Simulation summary

r2SCAN-L gives ReWMoS₅Te [Cm, no. 8] (remark: doubtful: it includes the strain energy of another functional's geometry) a ΔH_mix relative to Mo₂ReS₅Te (Cm) and W₂ReS₅Te (Cm) of -7.405 meV/atom.